Simulation summary

Y4CN (Imma, orthorhombic) by r2SCAN meta-GGA => D_calc 4.83 g/cc, energy relative to competing phases 40 meV per atom, cohesive energy 5.64 eV/atom, total DOS at the Fermi energy 0.58 per eV per atom
Nb6InSi (Pmna, orthorhombic) by r2SCAN meta-GGA => D_calc 8.21 g/cc, energy relative to competing phases 55 meV per atom, cohesive energy 5.94 eV/atom, total DOS at the Fermi energy 1.15 per eV per atom
Sc3SiSe2 (C2/c, monoclinic), (1 0 -1) slab by r2SCAN meta-GGA => workfunction 3.51 eV
ScSbTe3 (R3m, rhombohedral) by r²SCAN+rVV10 => shear elastic modulus 21 GPa, E-modulus 53 GPa
Sc3B4Se (R-3m, rhombohedral) by DFT (PBEsol) => shear elastic modulus 133 GPa, E-modulus 313 GPa
LiTlS (P4/nmm, tetragonal) by r2SCAN meta-GGA => V/N 22.2 Å3/atom
Ba(IO3)2 (Fdd2, orthorhombic) by DD-r²SCANH with spin-orbit coupling => calculated bandgap energy 6.82 eV
Cs2MoSiN4 (F-43m, cubic), (1 1 0) slab by r2SCAN meta-GGA => IP 2.61 eV
Ta2Se (C2/m, monoclinic) by r2SCAN meta-GGA => r2SCAN resistivity of a square wire of width 8 nm at 300 K 82.6 μΩ-cm
CsRb2GaOS2 (P21/c, monoclinic) by r2SCAN meta-GGA => V/N 28.7 Å3/atom
Ca4HgO5 (R-3m, rhombohedral), temperature: 300 by Boltzmann equation in PET-MAD, on a structure that the potential relaxed and DFT didn't => wave-like tunneling fraction of κ_L at 300 K from the Boltzmann transport equation with a machine learning potential 4.91 %, fraction of the scattering of heat-carrying phonons arising from four-phonon (4ph) processes at 300 K in a Boltzmann transport calculation with a machine learning interatomic potential (MLIP) 6.1 %, phonon MFP at 50% of cumulative κ_L at 300 K from the Boltzmann transport equation with an MLIP 18.1 nm, aa component of the lattice thermal conductivity tensor at 300 K (phonon Boltzmann equation, ML interatomic potential) 9.92 W m⁻¹ K⁻¹, b-axis lattice thermal conductivity at 300 K (machine-learned interatomic potential, phonon BTE) 9.92 W m⁻¹ K⁻¹, c-axis lattice thermal conductivity at 300 K from the Boltzmann transport equation with a machine-learned potential 4.30 W m⁻¹ K⁻¹
K2Ba6Cd7Sn9Ge30 (R3, rhombohedral), temperature: 300 by r²SCAN+rVV10 => largest eigenvalue of κ_lat (r2SCAN, phonon BTE, T = 300 K) 0.59 W m⁻¹ K⁻¹, isotopically pure average lattice thermal conductivity at 300 K (r2SCAN, BTE) 0.57 W m⁻¹ K⁻¹, τ_4ph⁻¹/τ_tot⁻¹ for heat-carrying modes (r2SCAN-BTE, T = 300 K) 15.1 %, Λ_50 at 300 K (phonon BTE, r2SCAN) 52.9 nm, lattice thermal conductivity along the a axis at 300 K from the Boltzmann transport equation with r2SCAN 0.59 W m⁻¹ K⁻¹, lattice thermal conductivity along the b axis at 300 K (BTE, r2SCAN) 0.59 W m⁻¹ K⁻¹